H loss from adsorbed SiH3CH3 to give SiH2CH3* and H* on the Ni/Si termination of NiSi(111) after preadsorption of 1.7 CH2CHCH2/nm² (supercell area of 1.16 nm²) was studied in harmonic transition-state theory on r2SCAN+rVV10//rev-vdW-DF2 (remark: the same calculation in rev-vdW-DF2 missed its lab check on clean surfaces' barriers), where its log10 of the forward rate coefficient in s⁻¹ at 200 °C equals 12.6, its log10 of the forward rate coefficient in s⁻¹ at 300 °C equals 12.4, its log10 of the forward rate coefficient in s⁻¹ at 400 °C equals 12.3, its log10 of the reverse rate constant in s⁻¹ at 300 °C, per site at unit coverages equals 1.8 and its log10 of the probability of reaction per impinging gas molecule at 300 °C, provided the layer does not block it equals -0.1.
A N-for-O substitution in rock salt magnesium oxide (charge +4, Cs symmetry, local vibrational mode: the 3rd highest of 4, mainly a stretch of Mg-N) was studied in r²SCAN (remark: its lab check passed, but had no case like this; may lie within the host's longitudinal optical band), where its ω_harm equals 737 cm⁻¹ and its ν̃_harm (¹⁴N → ¹⁵N at the defect's N) equals 735 cm⁻¹.
Within r2SCAN+rVV10, a C atom (bonded to 3 H and Al; one of 2 alike) of intact adsorbed AlMe2Cl on AlN(10-10), with one OH on each top Al and one H on each top N (coverage 1.08 per nm²) (remark: the surface is metastable, as it has a lower form) is found to have a min. C-H bond distance of 1.09 Å, a largest bonded C–H distance of 1.10 Å, a C-Al bond distance of 1.95 Å and a height above the topmost non-hydrogen atom of the adsorbate-free surface of 2.8 Å.
One NH3 molecule in amorphous GeO2 was studied in transition-state theory on r2SCAN+rVV10 (remark: not checked against measurements; a learned potential made the glass; uncertain by an order of magnitude or more; a real film may be far more permeable; in some cells a lower path may be missing, or one of the path's saddles is unconfirmed, so the barrier may be too low), where its log10 of the permeation coefficient in mol/(m·s·Pa) (low-pressure limit, 200 °C, median of 5 cells) equals -17.7 and its log10 of the permeation coefficient in mol/(m·s·Pa) (low-pressure limit, 400 °C, median of 5 cells) equals -17.0.